Computed values

crystal  symmetry  system  functional  remark  result
Ba3In2Bi4  C2/m  -  DFT (r2SCAN)  -  near-Fermi-level density of states (DOS, window half-width ≈ 0.4 eV) 0.229 states/eV per atom
marcasite-type OsTe2  -  (010) face, 9.6 Å thick film  DFT (r2SCAN)  -  work function 4.86 eV
Cu2Al3  P-3m1  -  LDA (VWN)  -  near-Fermi-level density of states (DOS, window half-width ≈ 0.4 eV) 0.267 states/eV per atom
SrMgPd2Ga  I-4m2  -  DFT (r2SCAN)  -  E_form -0.66 eV atom⁻¹
Pd5Sn  R32  gold substitutional on palladium (next to 10 Pd and 2 Sn), 1/20 substitution  hybrid DFT (HSE06)  -  near-Fermi-level density of states (DOS, window half-width ≈ 0.4 eV) 0.413 states/eV per atom
VMo11  Immm  (001) surface, 13.2 Å film  DFT (r2SCAN)  -  average distance from each atom to its closest neighbor 2.648 Å; geometric slab thickness excluding atomic radii 10.92 Å; shortest interatomic contact 2.608 Å
Cu2ZnBr4  I-42m  (101) face, 5.0 Å thick film  hybrid DFT (HSE06)  -  average distance from each atom to its closest neighbor 2.369 Å; geometric slab thickness excluding atomic radii 3.838 Å; shortest interatomic contact 2.361 Å
AuBiTe  P2_13  -  PET-OMat-S (machine-learned potential)  without LO-TO splitting  maximum zone-center phonon frequency (no LO-TO splitting) 115 cm⁻¹